1. CoAlAm3S7 (space group P63): r2SCAN DOS at the Fermi level (SOC included) 0.87 per eV per atom